Simulation summary

Crystal	Symmetry	Theory	Remark	Maximum magnetic moment on an individual atom [μB]	Saturation magnetic polarisation Js [T]	Energy by which FM order is favored over the best competing order [meV per magnetic atom]
Mg7ReO6(O2)5	P1	r2SCAN	-	0.48	0.05	2
Gd3Y5O12	P1	r2SCAN	the magnetic order is undecided	6.85	0.27	-2